Simulation summary

BiSbSe2Te, sheet, two layers, turned 180°, Se over Se | PBE+D3(BJ) | electron affinity (EA): 4.68 eV
InGaSeTe, sheet | LAK (remark: doubtful) | electron affinity (EA): 4.10 eV
BiSbSe3, sheet, two layers, turned 180°, Se over Se | DFT-LDA | electron affinity (EA): 5.32 eV
Bi2SeTe2, sheet, two layers, turned 180°, Te over Se | rev-vdW-DF2 (remark: doubtful) | electron affinity (EA): 5.43 eV
Cd2AsI, sheet | PBE+D3(BJ) (remark: doubtful) | electron affinity (EA): 3.85 eV
MoSe2, sheet, two layers, turned 180°, Se over a hollow | DFT-LDA | electron affinity (EA): 4.16 eV
PtSeTe, sheet | PBE+D3(BJ) (remark: doubtful) | electron affinity (EA): 4.60 eV
GaS, sheet | r2SCAN+D3(BJ) | electron affinity (EA): 3.63 eV
Bi2Te3, sheet, two layers, parallel, Te over Te | DFT-LDA | electron affinity (EA): 4.62 eV
Al2TeSe, sheet, two layers, parallel, Se over Te | HSE06@PBE (remark: doubtful) | electron affinity (EA): 3.41 eV
WSeTe, sheet, two layers, parallel, Se over a hollow | DFT-LDA (remark: doubtful) | electron affinity (EA): 3.45 eV
HfSe2, sheet, two layers, parallel, Se over a deeper Se | PBE+D3(BJ) | electron affinity (EA): 5.02 eV
PbSe, sheet, two layers, turned 180°, Pb over Pb | DFT-LDA (remark: doubtful) | electron affinity (EA): 5.70 eV
Sb2SeTe2, sheet | PBE+D3(BJ) (remark: doubtful) | electron affinity (EA): 4.56 eV
Bi2Se2Te, sheet, two layers, turned 180°, Se over Te | DFT-LDA | electron affinity (EA): 5.05 eV
MoTe2, sheet, two layers, parallel, Te over a hollow | rev-vdW-DF2 (remark: doubtful) | electron affinity (EA): 4.02 eV
InS, sheet, two layers, turned 180°, S over S | revPBE | electron affinity (EA): 4.52 eV
SnSb2Se2Te2, sheet, two layers, turned 180°, Te over Se | HSE06@PBE (remark: doubtful) | electron affinity (EA): 4.67 eV
CaCl2, sheet, two layers, parallel, Cl over Cl | r2SCAN+D3(BJ) | electron affinity (EA): 2.26 eV
InTe, sheet | optB86b-vdW | electron affinity (EA): 4.01 eV
GeSe, sheet, two layers, parallel, Ge over Se | PBE+SOC (remark: doubtful) | electron affinity (EA): 4.06 eV
MgCl2, sheet, two layers, parallel, Cl over Mg | HSEsol | electron affinity (EA): 2.01 eV
GeSb2Se4, sheet | DFT-LDA (remark: doubtful) | electron affinity (EA): 4.95 eV
ordered In0.5Ga0.5S, sheet, two layers, parallel, S over a hollow | HSE06@PBE (remark: doubtful) | electron affinity (EA): 4.57 eV
PbBr2, sheet | HSE06@PBE | electron affinity (EA): 3.96 eV
ordered AlSe0.5S0.5, sheet, two layers, parallel, Se over S | hybrid DFT (HSE06) (remark: doubtful) | electron affinity (EA): 3.91 eV
AlInCdS4, sheet, two layers, parallel, S over S | PBE+D3(BJ) (remark: doubtful) | electron affinity (EA): 4.16 eV
BiSbTe3, sheet, two layers, turned 180°, Te over Bi | HSE06@PBE (remark: doubtful) | electron affinity (EA): 4.17 eV
Sb2Te3, sheet | hybrid DFT (HSE06) | electron affinity (EA): 4.09 eV
TiSe2, sheet, two layers, parallel, Se over Se | WC | electron affinity (EA): 5.73 eV
CuI, sheet, two layers, parallel, I over Cu | HSE03 | electron affinity (EA): 2.52 eV
SnSSe, sheet, two layers, parallel, S over S | PBE+D3(BJ) (remark: doubtful) | electron affinity (EA): 5.03 eV